DFT results

α-WB [I4₁/amd] | DFT (PBEsol) | density of states within about 0.2 eV of the Fermi energy 0.295 states/eV per atom | Hill shear modulus 218.2 GPa | VRH-averaged elastic modulus E 545.0 GPa | stiffness matrix element C11 591.9 GPa | stiffness matrix element C12 244.6 GPa | stiffness matrix element C13 242.1 GPa; vs measured: WB (β, orthorhombic Bf CrB-type, Cmcm): Young's modulus 608 GPa
VMnFeMg [F4̄3m] | WC (remark: doubtful) | density of states within about 0.2 eV of the Fermi energy 0.884 states/eV per atom | ⟨vF⟩ 2.017 10⁵ m/s | spin polarization near the Fermi level -81.18 % | largest atomic spin magnetic moment 1.835 Bohr magnetons
SrAg₄Zn [P6̄m2], (0001)-plane biaxial strain: +2% | optB88-vdW (remark: doubtful) | density of states within about 0.2 eV of the Fermi energy 0.427 states/eV per atom
MgAuAs [P6₃/mmc] | revTPSS (remark: doubtful) | density of states within about 0.2 eV of the Fermi energy 0.255 states/eV per atom
La3BiSe2 [P-3m1], at 0.5 GPa | vdW-DF2 | density of states within about 0.2 eV of the Fermi energy 0.665 states/eV per atom
V₂MoC₂ [Cmc2₁] | TPSS | density of states within about 0.2 eV of the Fermi energy 0.563 states/eV per atom
SnSb₃ [R3̄m] | hybrid DFT (HSE06) | density of states within about 0.2 eV of the Fermi energy 0.240 states/eV per atom
PdNiInSn [P4mm], -3.6% uniaxial strain along [001], other dimensions held | SOGGA | density of states within about 0.2 eV of the Fermi energy 0.356 states/eV per atom | ⟨vF⟩ 6.744 10⁵ m/s | strain energy per atom 18.08 meV per atom | tension-positive uniaxial stress -9.941 GPa